The reaction [C5H4N]* + Mo(PhEt)2 → [C5H4N]Mo(PhEt)* + PhEt (Mo(PhEt)2 = bis(ethylbenzene)molybdenum) at a full inhibitor layer of pyridine (bound by pyridine → C5H4N* + ½ H2; 4.5 per nm²), less one molecule per cell, on TiN (100), bare (1.78 nm² cell) was studied in rev-vdW-DF2//r2SCAN+rVV10 (remark: not checked against measurements; from a constrained structure, not a true saddle), where its ETS − EIS, with the adsorbed state as initial state (IS) equals 2.64 eV.

Within HSE06-D3(BJ)//r2SCAN+rVV10 with a CCSD(T) cluster correction, the etch step (*Si)GeH(OH)2 + HF(g) + H2O(g) → *SiH + GeHF(OH)2(g) + H2O(g) (HF breaking the last Ge-Si back bond, with H2O as the proton's relay) on hydrogen-terminated silicon (111) with one Si-H bond per top-layer atom (1.15 nm² cell) (remark: r2SCAN+rVV10 missed its lab check on barriers) is found to have an E(TS) − E(adsorbed reactants) of 2.12 eV, a transition state energy ETS referenced to the free reactants of 1.17 eV, a backward barrier from the surface-bound products of 2.01 eV and an overall reaction barrier, taken as the greatest climb from any state to a later one on the energy profile including desorption of 2.16 eV.

Within HSE06-D3(BJ)//r2SCAN+rVV10, the reaction OH* → O* + H* (decomposition of an adsorbed fragment; the group's H moves to a surface N atom that is three or more bonds from its site, and its O atom bonds to a surface Al atom that is two bonds from its site) at two bonded surface atoms (Al-OH and N-H) on otherwise clean AlN(11-20) (1.07 nm² cell) (remark: r2SCAN+rVV10 missed its lab check on barriers) is found to have an activation energy of 1.40 eV and a reverse activation energy of 0.15 eV.

Within HSE06-D3(BJ)//r2SCAN+rVV10, the reaction O-Mo(NtBu)2(NMe2)* + H → O-Mo(NtBu)2* + HNMe2 (ligand's removal by a hydrogen atom; following O-H* + Mo(NtBu)2(NMe2)2 → O-Mo(NtBu)2(NMe2)* + HNMe2; the grafted Mo is bonded to one O of the surface) on α-cristobalite SiO2(101) with 4.9 single silanols per nm² (1.63 nm² cell) (remark: not checked against measurements; the surface has already gained unpaired spins) is found to have a surface reaction barrier from the adsorbed reactant, E_act of 0.25 eV.

The reaction SiMe3(NMe2) → SiMe3* + NMe2* (dissociative adsorption) on m-HfO2(-111) (clean) (1.31 nm² cell) was studied in RPBE//r2SCAN+rVV10 (remark: r2SCAN+rVV10 missed its lab check on barriers), where its surface reaction barrier from the adsorbed reactant, E_act equals 0.81 eV, its relative energy of the transition state (zero = separated reactants) equals 1.11 eV, its reverse activation energy equals 0.58 eV and its energetic span of the reaction path (largest rise from any state to a later one) equals 1.11 eV.

Within rev-vdW-DF2//r2SCAN+rVV10, the reaction O-AlMe2* + H2O → O-AlMe(OH)* + CH4 (co-reactant's ligand exchange; following O-H* + AlMe3 → O-AlMe2* + CH4; the grafted Al is bonded to one O and one OH of the surface) on amorphous InGaZnO4 with 6.9 OH per nm² (1.16 nm² cell) (remark: r2SCAN+rVV10 missed its lab check on barriers; one patch of a glass that a learned potential made; other bonds change too; the barrier may be largely the molecule's release from another site) is found to have a surface reaction barrier from the adsorbed reactant, E_act of 0.84 eV, a relative energy of the transition state (zero = separated reactants) of 0.06 eV and a backward barrier from the adsorbed products of 1.01 eV.

The reaction HfCl4 → HfCl3* + Cl* on clean Mo(110) surface (1.12 nm² cell) was studied in rev-vdW-DF2//r2SCAN+rVV10 (remark: r2SCAN+rVV10 missed its lab check on barriers; an unconfirmed saddle), where its ETS − EIS, with the adsorbed state as initial state (IS) equals 0.04 eV and its ΔETS (vs. separated reactants) equals -2.84 eV.

Within ωB97M-V//r2SCAN+rVV10, the reaction O-H* + HfCp2Cl2 → O-Hf(C5H5)2Cl* + HCl (HfCp2Cl2 = dichlorobis(cyclopentadienyl)hafnium) on β-Si3N4(0001) with 6.0 OH/nm² and 6.0 NH/nm² (1.50 nm² cell) (remark: r2SCAN+rVV10 missed its lab check on barriers; the saddle may be that of another motion; the slab has a lower form) is found to have an ETS − EIS, with the adsorbed state as initial state (IS) of 0.78 eV and a ΔETS (vs. separated reactants) of -0.13 eV.

The reaction BH* → B* + H* (decomposition of an adsorbed fragment; the group's H moves to a surface Ge atom that is bonded to its site) bridging neighbouring atoms of two dimers in one row (Ge and Ge) on Ge(001)-(2×1), bare except at the reaction site (2.56 nm² cell) was studied in RPBE//r2SCAN+rVV10 (remark: r2SCAN+rVV10 missed its lab check on barriers; a higher saddle may lie on the way; other bonds change too; the surface rearranged as it relaxed), where its activation energy equals 1.89 eV and its reverse activation energy equals 0.98 eV.

Within optB88-vdW//r2SCAN+rVV10, the reaction EtI → C2H4* + I* + H* (in which further bonds part too; EtI = iodoethane) on clean Ru(0001) surface (1.01 nm² cell) (remark: r2SCAN+rVV10 missed its lab check on barriers; a lower path may exist; a structure isn't fully relaxed; its electronic state is in doubt) is found to have an ETS − EIS, with the adsorbed state as initial state (IS) of 0.13 eV and a ΔETS (vs. separated reactants) of -1.24 eV.

The reaction AsH3 → AsH2* + H* (with the H going to the surface's N or O, opening one of the surface's Si-N bonds) on amorphous Si2N2O functionalized with NH2 at 1.7/nm², OH at 3.4/nm² and NH at 3.4/nm² (1.18 nm² cell) was studied in optB88-vdW//r2SCAN+rVV10 (remark: r2SCAN+rVV10 missed its lab check on barriers; its edge-sharing tetrahedra may be unusually reactive; one patch of a glass that a learned potential made; the slab has a lower form), where its ETS − EIS, with the adsorbed state as initial state (IS) equals 1.75 eV and its ΔETS (vs. separated reactants) equals 1.40 eV.

Within RPBE//r2SCAN+rVV10, the reaction H2 → H* + H* on H-covered Co(0001) (1 ML, fcc sites) (0.84 nm² cell) (remark: r2SCAN+rVV10 missed its lab check on barriers) is found to have an ETS − EIS, with the adsorbed state as initial state (IS) of 1.59 eV and a ΔETS (vs. separated reactants) of 1.61 eV.

The etch step *AlF2 + HCl(g) → *AlF2-Cl + H (on 1 O) (HCl splitting its H-Cl bond) on amorphous Al2O3 with 7.2 × 10¹⁴ F atoms/cm² (at a site with one Al that starts bonded to F at 1.65, F at 1.72, O at 1.79 and O at 1.82 Å, 1.11 nm² cell) was studied in rev-vdW-DF2//r2SCAN+rVV10 (remark: not checked against measurements; one patch of a glass that a learned potential made; one site of one small amorphous model; the surface is metastable, as it has a lower form), where its E(TS) − E(adsorbed reactants) equals 0.84 eV, its transition state energy ETS referenced to the free reactants equals 0.21 eV and its reverse activation energy equals 0.32 eV.

Within ωB97M-V//r2SCAN+rVV10, the ligand transfer F* + BCl3 → Cl* + BFCl2, which hands Cl to a top Zr atom (originally bonded to 6 F) on beta-ZrF4 (-111) (1.80 nm² cell) (remark: r2SCAN+rVV10 missed its lab check on barriers) is found to have a forward activation barrier starting from the adsorbed reactant of 0.46 eV, an apparent activation barrier relative to the separated reactants of -0.08 eV, a backward barrier from the adsorbed product state of 0.68 eV and an effective barrier including desorption, defined as the largest rise from any state to a later state of 0.46 eV.

The reaction pyrrole → C4H4N* + H* (by C-H scission) on bare W(110) (1.13 nm² cell) was studied in RPBE//r2SCAN+rVV10 (remark: r2SCAN+rVV10 missed its lab check on barriers), where its ETS − EIS, with the adsorbed state as initial state (IS) equals 0.92 eV and its ΔETS (vs. separated reactants) equals -0.09 eV.

The reaction O-H* + Ru(tmm)(CO)3 → O-Ru(CO)3(tmm·H)* (Ru(tmm)(CO)3 = tricarbonyl(trimethylenemethane)ruthenium) on 4H-SiC(0001), with one OH on each top Si atom (0.98 nm² cell) was studied in optB88-vdW//r2SCAN+rVV10 (remark: r2SCAN+rVV10 missed its lab check on barriers; on the hexagonally stacked one of this polytype's two terraces), where its ETS − EIS, with the adsorbed state as initial state (IS) equals 1.88 eV and its ΔETS (vs. separated reactants) equals 1.29 eV.

Within RPBE//r2SCAN+rVV10, the reaction SnCl4(g) + H* → SnCl3* + HCl(g) (exchange with a surface group; the two bonds swap partners) at a surface Ge atom next to Ge on hydrogen-covered silicon (001) 2×1 surface (2.36 nm² cell) (remark: not checked against measurements; other bonds change too) is found to have a surface reaction barrier from the adsorbed reactant, E_act of 1.41 eV, a relative energy of the transition state (zero = separated reactants) of 1.79 eV, a backward barrier from the adsorbed products of 1.72 eV and an energetic span of the reaction path, desorption included (largest rise from any state to a later one) of 1.79 eV.

The reaction Ru(dmbd)(CO)2* + H2 → Ru(dmbd)(CO)(H2)* + CO on Ru(dmbd)(CO)2* on a-TiO2 (4.1 OH per nm²), formed via Ru(dmbd)(CO)3 → Ru(dmbd)(CO)2* + CO (1.46 nm² cell) was studied in rev-vdW-DF2//r2SCAN+rVV10 (remark: not checked against measurements; one patch of a glass that a learned potential made; the ligand could probably leave far faster unaided), where its ETS − EIS, with the adsorbed state as initial state (IS) equals 1.87 eV and its ΔETS (vs. separated reactants) equals 1.68 eV.

The reaction C4H9S* → C4H8 + S* + H* at a full inhibitor layer of butanethiol (bound by BuSH + OH* → C4H9S* + H2O; 3.0 per nm²) on hydroxylated monoclinic ZrO2 (-111) surface with a bridging OH density of 4.5 nm⁻² (1.33 nm² cell) was studied in HSE06-D3(BJ)//r2SCAN+rVV10 (remark: r2SCAN+rVV10 missed its lab check on layers' densities and losses), where its activation barrier equals 2.40 eV, its reaction energy ΔE, products in the adsorbed state equals 1.71 eV, its reaction energy after desorption of the gaseous product equals 2.41 eV and its E_des of the gaseous product equals 0.70 eV.